According to r2SCAN, CV2 in P-3m1 (uniaxially strained by +2.4% along [11-20]) has an electronic DOS in a window of about ±0.2 eV centered on the Fermi energy of 0.467 states/eV per atom, an average band velocity magnitude at EF of 3.607 10⁵ m/s, an energy difference ΔE with respect to the unstrained lattice of 3.161 meV/atom and a uniaxial stress (tension positive) of 3.213 GPa.
According to r2SCAN, SrCo2Ge2 in I4/mmm has an electronic DOS in a window of about ±0.2 eV centered on the Fermi energy of 0.359 states/eV per atom.
According to PBEsol, V2W3 in R-3m has an electronic DOS in a window of about ±0.2 eV centered on the Fermi energy of 0.536 states/eV per atom, a Hill-averaged shear modulus GH of 108.6 GPa, a Young's modulus (Voigt–Reuss–Hill average) of 287.6 GPa, a stiffness matrix element C11 of 413.1 GPa, a stiffness matrix element C12 of 194.9 GPa and a stiffness matrix element C13 of 213.5 GPa.
According to HSE06, Ta3Sn in Pm-3n ((001)-plane biaxial strain: -3.6%, cell clamped out of plane) has an electronic DOS in a window of about ±0.2 eV centered on the Fermi energy of 0.764 states/eV per atom, an energy difference ΔE with respect to the unstrained lattice of 77.81 meV/atom and a half-trace of the in-plane stress tensor (compression negative) of -19.99 GPa.
At the HSE06 level, Hf3Zr in Pm-3m shows an electronic DOS in a window of about ±0.2 eV centered on the Fermi energy of 1.153 states/eV per atom and an average band velocity magnitude at EF of 4.235 10⁵ m/s.
According to SOGGA, NiZn8 in I4/mmm (same cell size and shape as NiAg8) has an electronic DOS in a window of about ±0.2 eV centered on the Fermi energy of 0.413 states/eV per atom.
At the r2SCAN level, Nb3Zn in Pm-3n shows an electronic DOS in a window of about ±0.2 eV centered on the Fermi energy of 1.241 states/eV per atom.
According to HSE06, SrPdZnGa2 in I-4m2 has an electronic DOS in a window of about ±0.2 eV centered on the Fermi energy of 0.350 states/eV per atom.